First-principles data

tetragonal Sr2TeF2 [I4/mmm] by DD-RSH-CAM with spin-orbit coupling => calculated DD-RSH-CAM Eg(min. direct) − Eg(fundamental) 0.15 eV
Rb4HgS3 [Cc] by DD-RSH-CAM with spin-orbit coupling => calculated DD-RSH-CAM Eg(min. direct) − Eg(fundamental) 0.00 eV
ferroelectric LiTaO3 by DD-RSH-CAM with spin-orbit coupling => calculated DD-RSH-CAM Eg(min. direct) − Eg(fundamental) 0.02 eV
monoclinic CdZn2Te3 [Cc] by DD-RSH-CAM with spin-orbit coupling => calculated DD-RSH-CAM Eg(min. direct) − Eg(fundamental) 0.00 eV